Compound & Space group & Functional & Result \\
\hline
Sr$_{2}$FeAuO$_{6}$ & C2/m & r2SCAN+U & V$_{zz}$ at the Au nucleus -1.21 ×10²¹ V/m²; (V$_{xx}$ − V$_{yy}$)/V$_{zz}$ at the Au site 0.51; Au quadrupolar coupling magnitude 16.0 MHz; max. NQR freq. (Au) 8.35 MHz \\
Ba$_{2}$AuScO$_{4}$ & P4/mmm & r2SCAN & V$_{zz}$ at the Au nucleus -53.3 ×10²¹ V/m²; (V$_{xx}$ − V$_{yy}$)/V$_{zz}$ at the Au site 0.00 \\
YIrH$_{3}$ & Cmcm & r2SCAN & V$_{zz}$ at the Ir nucleus 21.1 ×10²¹ V/m²; (V$_{xx}$ − V$_{yy}$)/V$_{zz}$ at the Ir site 0.03; Ir quadrupolar coupling magnitude 417 MHz; max. NQR freq. (Ir) 208 MHz \\
Ca$_{2}$HgOsO$_{6}$ & R3 & r2SCAN & V$_{zz}$ at the Hg nucleus 56.9 ×10²¹ V/m²; (V$_{xx}$ − V$_{yy}$)/V$_{zz}$ at the Hg site 0.04; Hg quadrupolar coupling magnitude 533 MHz; max. NQR freq. (Hg) 266 MHz; V$_{zz}$ at the Os nucleus -21.7 ×10²¹ V/m²; (V$_{xx}$ − V$_{yy}$)/V$_{zz}$ at the Os site 0.70 \\